Ba2MgPd4In3 in No. 115
functional: r2SCAN
Ba 5d partial density of states at the Fermi level per eV per Ba atom: 0.60
Pd 4d partial density of states at the Fermi level per eV per Pd atom: 0.21
In 5s partial density of states at the Fermi level per eV per In atom: 0.082
In 5p partial density of states at the Fermi level per eV per In atom: 0.81

Hf2ZrIn in No. 139
functional: r2SCAN
Hf 5d partial density of states at the Fermi level per eV per Hf atom: 0.96
Zr 4d partial density of states at the Fermi level per eV per Zr atom: 0.62
In 5s partial density of states at the Fermi level per eV per In atom: 0.054
In 5p partial density of states at the Fermi level per eV per In atom: 0.48

Sr2Au7Ga in No. 115
functional: r2SCAN
Sr 4d partial density of states at the Fermi level per eV per Sr atom: 0.36
Au 5d partial density of states at the Fermi level per eV per Au atom: 0.10
Ga 4s partial density of states at the Fermi level per eV per Ga atom: 0.10
Ga 4p partial density of states at the Fermi level per eV per Ga atom: 0.68

PdBiSb in P213
functional: r2SCAN
Pd 4d partial density of states at the Fermi level per eV per Pd atom: 0.13
Bi 6s partial density of states at the Fermi level per eV per Bi atom: 0.028
Bi 6p partial density of states at the Fermi level per eV per Bi atom: 0.39
Sb 5s partial density of states at the Fermi level per eV per Sb atom: 0.047
Sb 5p partial density of states at the Fermi level per eV per Sb atom: 0.38

L10 PtZn in P4/mmm
functional: r2SCAN
Pt 5d partial density of states at the Fermi level per eV per Pt atom: 0.25
Zn 3d partial density of states at the Fermi level per eV per Zn atom: 0.009

Sc3Rh4Sn in No. 166
functional: r2SCAN
Sc 3d partial density of states at the Fermi level per eV per Sc atom: 0.36
Rh 4d partial density of states at the Fermi level per eV per Rh atom: 0.86
Sn 5s partial density of states at the Fermi level per eV per Sn atom: 0.023
Sn 5p partial density of states at the Fermi level per eV per Sn atom: 0.74

LiPd7 in Fm-3m
functional: r2SCAN
Pd 4d partial density of states at the Fermi level per eV per Pd atom: 1.18

ordered Ta0.5Nb0.5B in No. 38
functional: r2SCAN
Ta 5d partial density of states at the Fermi level per eV per Ta atom: 0.35
Nb 4d partial density of states at the Fermi level per eV per Nb atom: 0.41
B 2p partial density of states at the Fermi level per eV per B atom: 0.043

Y4Ir3Ag in No. 123
functional: r2SCAN
Y 4d partial density of states at the Fermi level per eV per Y atom: 0.39
Ir 5d partial density of states at the Fermi level per eV per Ir atom: 0.50
Ag 4d partial density of states at the Fermi level per eV per Ag atom: 0.061

ScPd8Bi2 in No. 12
functional: r2SCAN
Sc 3d partial density of states at the Fermi level per eV per Sc atom: 0.42
Pd 4d partial density of states at the Fermi level per eV per Pd atom: 0.29
Bi 6s partial density of states at the Fermi level per eV per Bi atom: 0.062
Bi 6p partial density of states at the Fermi level per eV per Bi atom: 0.52

AgIr3O9 in No. 11
functional: r2SCAN
Ag 4d partial density of states at the Fermi level per eV per Ag atom: 0.52
Ir 5d partial density of states at the Fermi level per eV per Ir atom: 0.98
O 2p partial density of states at the Fermi level per eV per O atom: 0.40

Sc3ZnAl2 in No. 123
functional: r2SCAN
Sc 3d partial density of states at the Fermi level per eV per Sc atom: 0.78
Zn 3d partial density of states at the Fermi level per eV per Zn atom: 0.018
Al 3p partial density of states at the Fermi level per eV per Al atom: 0.15

CuZnRhO4 in No. 74
functional: r2SCAN+U
Cu 3d partial density of states at the Fermi level per eV per Cu atom: 0.086
Zn 3d partial density of states at the Fermi level per eV per Zn atom: 0.029
Rh 4d partial density of states at the Fermi level per eV per Rh atom: 0.96
O 2p partial density of states at the Fermi level per eV per O atom: 0.22

SrIr3Si2 in Imma
functional: r2SCAN
Sr 4d partial density of states at the Fermi level per eV per Sr atom: 0.15
Ir 5d partial density of states at the Fermi level per eV per Ir atom: 0.32
Si 3p partial density of states at the Fermi level per eV per Si atom: 0.18

Pd4Si in No. 43
functional: r2SCAN
Pd 4d partial density of states at the Fermi level per eV per Pd atom: 0.32
Si 3p partial density of states at the Fermi level per eV per Si atom: 0.34

Nb2CrRu in No. 123
functional: r2SCAN
Nb 4d partial density of states at the Fermi level per eV per Nb atom: 0.26
Cr 3d partial density of states at the Fermi level per eV per Cr atom: 0.34
Ru 4d partial density of states at the Fermi level per eV per Ru atom: 0.29